DFT results

## Rh4Co (I4/m)
SevenNet-0 (machine-learned potential) results
G_Hill: 66.60 GPa
Young's modulus E in the Hill approximation: 183.4 GPa
elastic stiffness constant C11: 315.6 GPa
elastic stiffness constant C12: 201.7 GPa
elastic stiffness constant C13: 227.1 GPa
elastic stiffness constant C33: 291.2 GPa

## Sr₃CaN₂H₂ (R-3m)
r2SCAN results
G_Hill: 36.36 GPa
Young's modulus E in the Hill approximation: 87.50 GPa
E_mix (ref. Sr₂NH and Ca₂NH, both Fd-3m): 14.05 meV per atom
ν_VRH: 0.203
longitudinal wave speed cL in a polycrystal: 5.164 km s⁻¹
transverse elastic wave velocity in the polycrystal: 3.151 km s⁻¹

## YAP (yttrium orthoaluminate)
PBEsol results
G_Hill: 118.3 GPa
Young's modulus E in the Hill approximation: 297.1 GPa
ν_VRH: 0.256
longitudinal wave speed cL in a polycrystal: 8.195 km s⁻¹
transverse elastic wave velocity in the polycrystal: 4.692 km s⁻¹
Debye temperature ΘD from the average sound velocity: 717.2 K
experiment: longitudinal speed of sound = 8.12 km/s (perovskite structure, polycrystal), transverse speed of sound = 4.57 km/s (perovskite structure, polycrystal)

## Fe2PtAu (P4/mmm)
EAM (force field) results
G_Hill: 53.93 GPa
Young's modulus E in the Hill approximation: 147.3 GPa
elastic stiffness constant C11: 285.1 GPa
elastic stiffness constant C12: 116.9 GPa
elastic stiffness constant C13: 159.8 GPa
elastic stiffness constant C33: 207.1 GPa

## TaV₅Nb (P-1)
PET-OMat-S (machine-learned potential) results
G_Hill: 25.45 GPa
Young's modulus E in the Hill approximation: 72.61 GPa
maximum phonon frequency at Γ (simulation cell): 259.5 1/cm
E_mix (ref. Ta₆Nb and V₆Nb, both R-3): 22.50 meV per atom
ν_VRH: 0.426
longitudinal wave speed cL in a polycrystal: 4.862 km s⁻¹

## Ba6As4BiSb (P31m)
PBEsol results
G_Hill: 14.88 GPa
Young's modulus E in the Hill approximation: 38.96 GPa
maximum phonon frequency at Γ (simulation cell): 190.0 1/cm
E_mix (ref. Ba₃As₂Bi and Ba₃As₂Sb, both P-62m): 0.651 meV per atom
ν_VRH: 0.309
longitudinal wave speed cL in a polycrystal: 3.179 km s⁻¹

## Ca₂HFCl₂ (P-4m2)
r2SCAN+D3(BJ) results
G_Hill: 31.64 GPa
Young's modulus E in the Hill approximation: 79.78 GPa
elastic stiffness constant C11: 107.9 GPa
elastic stiffness constant C12: 31.35 GPa
elastic stiffness constant C13: 42.82 GPa
elastic stiffness constant C33: 62.40 GPa

## SrMn2F6 (P-31m)
PET-OMat-S (machine-learned potential) results
G_Hill: 23.37 GPa
Young's modulus E in the Hill approximation: 62.06 GPa
elastic stiffness constant C11: 96.25 GPa
elastic stiffness constant C12: 52.71 GPa
elastic stiffness constant C13: 47.55 GPa
elastic stiffness constant C33: 65.58 GPa

## Sc₅Cu₄Al (P4/mmm)
PET-MAD-S 1.6 (machine-learned potential) results
G_Hill: 44.28 GPa
Young's modulus E in the Hill approximation: 112.5 GPa
elastic stiffness constant C11: 132.8 GPa
elastic stiffness constant C12: 54.02 GPa
elastic stiffness constant C13: 59.34 GPa
elastic stiffness constant C33: 124.2 GPa

## Ni₂Cu₂Al₃ (R3m)
EAM (force field) results
remark: doubtful: it relaxed to a cell whose proportions differ from the given one's by over 8%
G_Hill: 28.14 GPa
Young's modulus E in the Hill approximation: 75.11 GPa
elastic stiffness constant C11: 111.1 GPa
elastic stiffness constant C12: 52.74 GPa
elastic stiffness constant C13: 51.82 GPa
elastic stiffness constant C33: 153.0 GPa

## Fe3Ni5 (Cmmm)
EAM (force field) results
G_Hill: 61.26 GPa
Young's modulus E in the Hill approximation: 161.6 GPa
maximum phonon frequency at Γ (simulation cell): 308.3 1/cm
ν_VRH: 0.319
longitudinal wave speed cL in a polycrystal: 5.194 km s⁻¹
transverse elastic wave velocity in the polycrystal: 2.678 km s⁻¹

## Y₅PtSe₄ (I4/mmm)
PET-OMat-S (machine-learned potential) results
G_Hill: 27.78 GPa
Young's modulus E in the Hill approximation: 74.30 GPa
elastic stiffness constant C11: 115.4 GPa
elastic stiffness constant C12: 88.24 GPa
elastic stiffness constant C13: 36.75 GPa
elastic stiffness constant C33: 133.8 GPa